crystal  symmetry  case  functional  remark  surface energy γ [J m-2]  measured
GdPt₃(111) surface  Pm3̄m, No. 221  thickness t = 7.1 Å  DFT (PBE)  doubtful: it includes the strain energy of another functional's geometry  1.39  -
rock-salt TaC  Fm-3m  (110) surface, 9.4 Å film  RPBE  doubtful: it includes the strain energy of another functional's geometry  2.93  TaC (phase not stated): mean surface energy = 1.29 J/m² (1373 K)
ordered Hg₀.₅Zn₀.₅S(112̄0) surface  P3m1, No. 156  thickness t = 7.9 Å  PET-MAD-S 1.6 (machine-learned potential)  -  0.26  -
trigonal tellurium(0001) surface  -  thickness t = 11.9 Å  DFT (PBE)  -  0.28  -
chalcopyrite AgInSe2  I-42d  (110) surface, 8.8 Å film  LAK  doubtful: it includes the strain energy of another functional's geometry  0.39  -
Si₉C(100) surface  Imm2, No. 44  thickness t = 3.7 Å  DFT-LDA  doubtful: it includes the strain energy of another functional's geometry  1.22  -
ZrS2  Pca21  (100) surface, 12.8 Å film  r2SCAN+rVV10  doubtful: it includes the strain energy of another functional's geometry  1.20  -
Co₃Ge₂(112̄0) surface  P6̄m2, No. 187  thickness t = 5.8 Å  DFT (PBE)  doubtful: it includes the strain energy of another functional's geometry  1.49  -